Computed values

## Pd5Al3 (Pbam)
rev-vdW-DF2 results
DOS near EF (about ±0.4 eV): 0.335 states/eV per atom

## Cu7Ag, (100) surface slab, thickness of about 7 Å, with substitution of the outermost Ag by Ti
DFT (PBEsol) results
nearest-neighbor distance averaged over all atoms: 2.482 Å
geometric thickness (center to center of the outermost atoms): 5.564 Å
shortest interatomic distance between a substituted site and the remainder of the film: 2.566 Å

## AlZnZr2 (100) surface (I4/mmm), film thickness 10.7 Å
TASK results
DOS near EF (about ±0.2 eV): 0.820 states/eV per atom

## VZr2Hf2N5 (C2/m)
DFT (PBEsol) results
DOS near EF (about ±0.2 eV): 0.374 states/eV per atom
spin polarisation near the Fermi level: -6.55 %
Hill shear modulus: 156.8 GPa
Hill-averaged Young's modulus: 393.1 GPa
largest local magnetic moment (spin contribution): 0.580 μ_B
Poisson's ratio (Voigt–Reuss–Hill average): 0.253